Calculated properties

PbGeTeO₆ (P312) by HSE06 => calculated band gap Eg 3.46 eV